Simulation summary

V3Cr (Immm), (010) surface, 8.3 Å film by vdW-DF-cx → density of states within about 0.2 eV of the Fermi energy 1.287 states/eV per atom
pseudobrookite-type aluminium titanate, Cr-for-Al substitution (Cr$_\text{Al}$), Cr doping level: 12.5% by r2SCAN → total spin magnetic moment of the cell 3 μ_B, highest spin magnetic moment among all atomic sites 2.468 μ_B